HSE03 run on HgCd2TeSe2 (No. 8) finished: calculated VBM–CBM gap = 0.24 eV
HSE06 run on LaCr2Si2C (No. 123), -0.5% strain applied along the [001] axis finished: calculated VBM–CBM gap = 0.00 eV
HSE06 run on Ag3CuCl4 (No. 121), +2.4% (100) biaxial strain finished: calculated VBM–CBM gap = 2.14 eV
PBEsol run on La2AsTe (No. 160) finished: calculated VBM–CBM gap = 0.00 eV
HSE06 run on Ba2Ca4Se5S (No. 5) finished: calculated VBM–CBM gap = 2.91 eV
HSE06 run on BaAgAuGa2 (No. 44) finished: calculated VBM–CBM gap = 0.00 eV
HSE06 run on ordered Mg0.25Zn0.75Se0.75Te0.25 (No. 156), -1% (11-20) biaxial strain finished: calculated VBM–CBM gap = 1.50 eV
PBEsol+D3(BJ) run on ordered CuBS1.5Se0.5 (No. 5), -1% (001) biaxial strain finished: calculated VBM–CBM gap = 1.64 eV